r²SCAN + SOC predicts that FeNiPt₂ (space group Pmmm) has an orbital moments (spins along b, Fe) of 0.064 μB, an orbital moments (spins along b, Pt) of 0.083 μB, an orbital moments (spins along c, Fe) of 0.084 μB, an orbital moments (spins along c, Ni) of 0.041 μB and an orbital moments (spins along c, Pt) of 0.091 μB.